Calculated properties

[PBEsol on HSE06 geometries] wurtzite AlN in P63mc, Ca on Al's site, charge +1, spin 1, about Cs symmetry, nucleus: N with 3 Al at 1.91 to 1.94 Å and 1 Ca at 2.23 Å, with the most spin, mean of 2 alike: ¹⁴N isotropic hyperfine coupling constant = 6.86 MHz, dipolar hyperfine coupling T of ¹⁴N (A∥ = A_iso + 2T) = 12.2 MHz, ¹⁴N quadrupole coupling constant e²qQ/h = 3.18 MHz, ∫(ρ↑ − ρ↓) dV over the atom's Voronoi cell = 0.521 electrons
[DFT-r2SCAN] In-Ga-Zn oxide (amorphous, 1:2:1 metal atomic ratio), Ga atom (bonded to 4 O; 3.79 Å from the defect) at an O vacancy (charge +2; the missing O was bonded to 2 In, 1 Ga and 1 Zn; nearest metals In at 2.3 Å, In at 2.5 Å, Ga at 2.5 Å, Zn at 2.5 Å and In at 3.3 Å) (remark: not checked against measurements; a learned potential made the glass; without the cell's charged background, about 0.2 eV higher per unit of positive charge; with the core hole its sign may differ): initial-state ΔBE(Ga 1s) vs. the Ga mean in the defect-free film = -0.42 eV, initial-state Ga 1s core-level binding energy shift relative to the same atom in the defect-free structure = -0.22 eV
[r²SCAN+rVV10] Si(100)-(2×1) surface with every surface dimer terminated by one Cl per atom, etch step (*Si)SiCl3 + *Si-Cl → *Si-*Si + SiCl4(g), where the two that stay were already bonded before the step (SiCl4 leaving, with a neighbour's Cl; once the site has reacted with 2 Cl2; Ge in place of one of the site's Si neighbours), simulation cell with a 1.18 nm² cross-section parallel to the surface (remark: this method missed its lab check on desorption; a better way to the gas may need less; a ligand bridges two atoms, which the equation doesn't show; includes the strain of a crowded layer; other bonds change too): reaction energy of the product desorption step = 0.33 eV
[DFT-PBEsol] bare Ru(0001), band of the skeletal bend at C bonded to O and W (mixed with the skeletal bend at W bonded to four C and four Ru; the lower in wavenumber of 2 such; 2 modes per cell) at the reacting site after the step W(CO)5* → W(CO)4* + CO* (earlier: W(CO)6 dissociates at its bond to CO), 1.0 nm² cell (remark: not checked against measurements; the product may have lower forms): integrated IR absorption intensity per cell, polarised along the surface normal = 0.0 km/mol
[HSE06-D3(BJ)//r²SCAN+rVV10] clean GaAs(111)B-2×2, neutral Mg atom on Ga's site, 1.66 nm² cell (remark: r2SCAN+rVV10 missed its lab check; may include the trapping of the dopant's carrier): E_seg(6→2), negative = favourable = -0.24 eV, segregation energy from layer 6 to layer 4, negative if favorable = -0.09 eV
[ωB97X-D3(BJ)] encounter complex of IrCl3 and HN(CH3)2 in the gas-phase protolysis yielding Ir(N(CH3)2)Cl2 and HCl, triplet multiplicity: d(H–Cl) for the bond formed by the reaction = 2.51 angstrom, MBO(H–Cl) for the bond formed during the reaction = 0.04
[DFT-r2SCAN] TiSi in Pnma, dissolved Co, rich limits set by the pure elements or spontaneous vacancies, ignoring other compounds (remark: this method missed its lab check): equilibrium activation energy Q for diffusion via Ti vacancies in the Ti-rich limit, measured from its lowest-energy site = 9.20 eV, Q (V_Si mechanism, equilibrium, Ti-rich, from the most stable site) = 3.84 eV, Q (V_Ti mechanism, equilibrium, Si-rich, from the most stable site) = 4.65 eV, equilibrium activation energy Q for diffusion via Si vacancies in the Si-rich limit, measured from its lowest-energy site = 5.72 eV
[DFT-HSE06] interstitial H near the interface of amorphous La2O3 on amorphous SiO2, 1.8 Å into the amorphous La2O3 from interface 2, bonded to 1 O at charge +1, bonded to 3 La at charge -1 (remark: one site in one model): net spin moment, q = +1 = 0.00 μB, nearest-neighbour distance of the H atom (H–O), q = +1 = 0.960 angstrom, q_IAO(H), charge state +1 = 0.35 e
[r²SCAN ΔSCF on r²SCAN+rVV10 geometries] hydroxylated α-Al2O3(0001) surface with 15.3 bridging OH groups per nm², Al atom (in CH2Al; bonded to C, and to 3 O of the surface) of the adsorbed product of the step O-AlMe2* → O-Al(CH2)* + CH4 (earlier: AlMe3 monomer binds at O-H and loses Me as CH4), surface concentration Γ = 0.73 nm⁻² (remark: its lab check passed, but had no case like this; its calibration, in a metal, may not carry over; the product may have lower forms): Al 2p3/2 binding energy (referenced to the vacuum level of the adsorbate-free surface, calibrated to one measured line) = 76.66 eV
[DFT-r2SCAN] Os2Al3 in I4/mmm, freestanding [100]-oriented nanowire, 1.34 nm in diameter,, wire stoichiometry Al19Os13, 32 atoms in the 1D unit cell (remark: magnetic here, unlike the bulk, perhaps spuriously): average bond length change upon relaxation from the ideal cut = -1.0 %, maximum wire width measured from nucleus to nucleus = 12.7 angstrom
[r²SCAN+rVV10] SnO2 in non-crystalline form, one H2O molecule, site of lowest insertion energy in one supercell, nearest atom of the unperturbed glass 2.3 Å from its center, tightest contact H–O 1.38 Å (remark: not checked against measurements; a learned potential made the glass; for the intact gas, which may also react with the glass): ΔE_sol (free gas → dissolved state, negative if exothermic) = -1.30 eV, vibrational zero-point contribution to the solution energy E_sol = 0.10 eV
[DD-PBE0 on HSE06 geometries] baddeleyite-type hafnia, La_Hf–Lu_Hf complex, charge -1, spin 1/2, about C1 symmetry, nucleus: O with 1 O at 2.13 Å, 3 Hf at 2.19 to 2.21 Å and 1 Lu at 2.47 Å, 2.13 Å from the atom with the most spin (remark: this charge is never the stable one): isotropic part of the ¹⁷O hyperfine tensor = -68.7 MHz, axial component of the ¹⁷O hyperfine tensor, (A∥ − A_iso)/2 = -64.5 MHz, ¹⁷O quadrupole coupling constant = -6.02 MHz, ∫(ρ↑ − ρ↓) dV over the atom's Voronoi cell = 0.393 electrons
[r²SCAN ΔSCF on r²SCAN+rVV10 geometries] bare TiN(100), Si atom (in C4H12NSi; bonded to 2 H and N, and to N of the surface) of the adsorbed product of the step SiH2(NHtBu)2 → SiH2(NHtBu)* + NHtBu*, coverage 0.86 per nm² (remark: not checked against measurements; the program warned about the relaxation's electronic state; the product may have lower forms; the hole is probably overscreened in this small cell): core-level Si 2p3/2 binding-energy shift (relative to Si bonded to 2 H and 2 N in gaseous SiH2(NHtBu)2, after adding the adsorbate-free surface's work function) = -1.45 eV, final-state (screening) part of the Si 2p3/2 shift (relative to Si bonded to 2 H and 2 N in gaseous SiH2(NHtBu)2, after adding the adsorbate-free surface's work function) = -2.46 eV
[DFT-HSE06] Al2SiO5 layer on the (0001) surface of GaN, added Si atom (bonded to 3 N at 1.89 to 1.91 Å; 0.7 Å into the GaN from the interface at the Ga face (0001) of GaN) at a Ga dangling bond (backed by three N) with Si in place of the Ga (charge 0; 0.7 Å into the GaN from the interface at the Ga face (0001) of GaN) in a stack (remark: one small model of the interface): ground-state intrinsic atomic orbital charge q_IAO of Si = 0.73 e
[DFT-r2SCAN] hafnium carbide (HfC) in Fm-3m, (1 0 0) surface, bulk cleaved between layers separated by 2.32 Å, 16.2 Å slab with Hf and C in each outermost layer, after relaxation in the 1×1 cell, Hf lying 2.35 Å inward of the outermost atom: out-of-plane displacement Δz from the bulk site (positive outward) = -0.02 angstrom, displacement parallel to the surface from the ideal bulk site = 0.00 angstrom, Bader charge = 2.01 e, d_min(Hf-C) = 2.286 angstrom
[HSE06 on r²SCAN geometries] In-Ga-Zn oxide (amorphous, 1:1:2 metal atomic ratio), Ga atom (bonded to 4 O; 3.63 Å from the defect) at interstitial H (charge -1; as H on metal; nearest metals Zn at 1.7 Å, In at 2.0 Å, In at 2.8 Å, Zn at 3.1 Å and Ga at 3.4 Å) (remark: such values missed their lab check; a learned potential made the glass; usually not the lowest form at this charge): quadrupole interaction constant C_Q of the ⁷¹Ga nucleus = 18.3 MHz
[DFT-r2SCAN] Al3Ni in Pnma, O_i–V_Ni complex (remark: not checked against measurements; a lower pair with a displaced host atom isn't counted): formation energy relative to the most stable O site in the extreme Al-rich limit, where a native defect has zero formation energy = 0.00 eV, formation energy relative to the most stable O site in the extreme Ni-rich limit, where a native defect has zero formation energy = 1.03 eV, formation energy relative to the most stable O site, at the midpoint of the chemical potential range = 0.05 eV
[DFT (LDA)] rutile TiO2 with 1 B for Ti and 1 F for O in 16 formula units, lowest arrangement found, stress-free, space group P1, the ideal rutile cell's axes a ≤ b, single domain at 0 K and fixed strain (remark: the same calculation in r2SCAN+rVV10 missed its lab check; the rutile cell can't hold a distortion that may lower it; the cell is polar, so this may be a frozen ferroelectric's response; undoped rutile TiO2 comes out much too soft): lowest principal static k-value = 92.2, principal static dielectric constant ε2 (ε1 ≤ ε2 ≤ ε3) = 98.9, maximum principal static relative permittivity = 148
[DD-PBE0 on HSE06 geometries] α-quartz silica, S_O–H_i complex, charge 0, spin 1/2, about C1 symmetry, nucleus: Si with 3 O at 1.60 to 1.61 Å and 1 S at 2.09 Å, 2.64 Å from the atom with the most spin (remark: this charge is never the stable one): ∫(ρ↑ − ρ↓) dV over the atom's Voronoi cell = 0.001 electrons
[TASK] interstitial indium near the interface between amorphous Al2O3 and the underlying amorphous InGa3Zn2O8, 2.8 Å into the amorphous InGa3Zn2O8 from interface 1, bonded to 6 O at charge +3, bonded to 1 Ga + 3 O at charge +1 (remark: one site in one model; includes a wider rearrangement of the stack; not converged with the cell's size; the same calculation in HSE06 missed its lab check): effective U for charge state +2 = -0.44 eV
[rev-vdW-DF2] the reaction Co(PF3)2* → Co(PF3)* + PF3* on Co/Si-terminated CoSi2(110) (remark: this method puts whole depositions too far uphill): energy change of the surface reaction, each species adsorbed on its own = -1.62 eV
[r²SCAN+rVV10] Ir(111) with no preadsorbed species, band of the bend of CH bonded to two C and Pt (mixed with the bend of CH bonded to two C and Ir; the 3rd highest in wavenumber of 4 such; 2 modes per cell) at the reacting site after the step Pt(MeCp)Me3 → Pt(MeCp)Me2* + Me*, cell covering 1.0 square nanometres (remark: such values missed their lab check in r2SCAN+rVV10; other bonds also changed, which the equation doesn't show; the product may have lower forms): harmonic wavenumber of the lowest mode in the band = 905 cm^-1, harmonic vibrational frequency of the band's highest mode = 925 cm^-1
[harmonic transition-state theory on rev-vdW-DF2] elementary step MoBr* → Mo* + Br* over the silicon-terminated (10-11) facet of hexagonal MoSi2 (remark: this method missed its lab check on barriers; no saddle, and the path may rise further): lg(k_fwd/s⁻¹) at 200 °C = 4.7, lg(k_fwd/s⁻¹) at 300 °C = 6.1, lg(k_fwd/s⁻¹) at 400 °C = 7.1
[PBEsol at r²SCAN's lattice] cubic diamond (carbon), S_C–H_i complex, Cs-symmetric defect, net charge 0: H-S bond distance at the defect site = 1.297 angstrom
[HSE06+D3(BJ)] W on Hf's site near the interface of amorphous HfO2 on monolayer WS2, 2.2 Å into the amorphous HfO2 from interface 1, at a site bonded to 7 O (remark: one site in one model; one charge is only metastable; the defect moves or rebonds away from this site; not converged with the cell's size; its depth differs with its charge; this method missed its lab check; includes rebonding): mass-weighted distortion ΔQ (+1/0) = 25.4 amu^½ Å
[PBEsol with a finer k-mesh on r²SCAN+rVV10 geometries] a shorted capacitor of polar (Pca21) Hf0.5Zr0.5O2 (111) between Pt(111) electrodes, 6 cation planes thick, ordered alloy, fcc Pt strained to fit the film, abrupt single-domain model, polarization counted from cubic fluorite, with Si in place of all the outermost cations at its top interface (remark: not checked against measurements; an electrode reconstructed; an energy is sensitive to the k-mesh): Eup − E_down per unit area = 0.57 J/m2
[DFT-r2SCAN] diffusion of the O vacancy in bulk monoclinic ZrO2, q = 0 e (remark: this method missed its lab check; not relaxed in its magnetic state): migration energy barrier = 1.56 eV
[HSE06 on r²SCAN+rVV10 geometries] antipolar orthorhombic (Pbca) HfO2 doped with 6.25 cat.% Gd, charge-compensated by oxygen vacancies on 1.56% of the O sites, εxx = εyy = -3% referred to the polar phase's (001) plane, this phase's own lowest-energy orientation, one SQS realization, Hf30Gd2O63 (remark: not checked against measurements; 4f levels left out): energy of the highest filled state with respect to the polar Pca2_1 film's, with the anions as the alignment reference = -0.18 eV, CBO with respect to the polar Pca21 film, aligned at the anions = 0.45 eV
[PBE0-D3(BJ)//ωB97X-D3(BJ)] gas-phase abstraction Rh(EtCp)(cod) + H → Rh(cyclo[C(CHCH3)CHCHCHCH])(cod) + H2, cod: 1,5-cyclooctadiene (remark: the same calculation in ωB97M-V missed its lab check on transition metals' reaction enthalpies): reaction enthalpy ΔHr (298 K) = -62.1 kJ/mol
[HSE06 on r²SCAN geometries] In-Ga-Zn oxide (amorphous, 1:1:4 metal atomic ratio), O atom (bonded to 1 Ga and 3 Zn; 2.84 Å from the defect) at an O vacancy with one H 2.1 Å away (charge -1; as H on metal; the missing O was bonded to 1 Ga and 2 Zn; the metals nearest to the vacant site are Ga at 1.5 Å, Zn at 1.6 Å, Zn at 1.9 Å, Ga at 3.3 Å and Zn at 3.4 Å) (remark: such values missed their lab check; a learned potential made the glass; it may ionize in a larger cell; metals trap two of the electrons, and in HSE06 such forms are almost never as stable as charge +1): C_Q (e²qQ/h) of ¹⁷O = 1.88 MHz
[r²SCAN+rVV10] bare InSb(110), neutral Si atom on In's site, cell cross-section 1.80 nm² parallel to the surface: average Si–host bond length in the topmost atomic layer = 2.59 angstrom, average Si–host bond length for Si in the second atomic layer = 2.65 angstrom, average bond distance ⟨r⟩ to the surrounding host atoms for Si in the third atomic plane = 2.66 angstrom, mean length of the Si atom's bonds to the host in the fourth atomic layer = 2.68 angstrom, d_avg of the Si–host bonds with Si in atomic layer 6 = 2.69 angstrom
[RPBE ΔSCF on r²SCAN+rVV10 geometries] bare (110)-oriented tungsten surface, C atom (bonded to 3 H and N; one of 8 alike) of intact adsorbed Ti(NMe2)4, surface concentration Γ = 0.88 nm⁻² (remark: its lab check passed, but had no case like this; at best metastable, as a reacted form is lower; the hole is probably overscreened in this small cell; a charge-transfer final state, so the main line may lie higher): C 1s BE (vs. EF, one-point calibration to experiment) = 286.10 eV